Computed values

GaAcGe (P3m1) by r²SCAN -> E_form -0.79 eV per atom